Computed values

Crystal & Symmetry & Theory & Theoretical electronic band gap [eV] & lab value \\
\hline
TiNb2CN2 & Cm & GGA-PBEsol & 0.00 & - \\
SnZn4Te2Se3 & Cm & DD-r2SCANH & 1.97 & - \\
tetragonal Fe2B & I4/mcm & LDA & 0.00 & band gap = 0 eV (a metal, no gap) \\
SnPbSi2O8 & P2/m & AM05 & 0.64 & - \\